Simulation summary

formula, space group, theory, result
La2RhIn6Sn2, "P4/mmm, No. 123", r²SCAN, "electrons per atom (filled shells, Sn 5p) 2.5; band centre from the Fermi level (filled shells, Sn 5p) -2.52 eV"
PdCu6Zn, "P-6m2, No. 187", r²SCAN, "electrons per atom (filled shells, Pd 4d) 9.5; band centre from the Fermi level (filled shells, Pd 4d) -3.23 eV; electrons per atom (filled shells, Cu 3d) 9.8; band centre from the Fermi level (filled shells, Cu 3d) -2.93 eV; electrons per atom (filled shells, Zn 3d) 10; band centre from the Fermi level (filled shells, Zn 3d) -7.63 eV"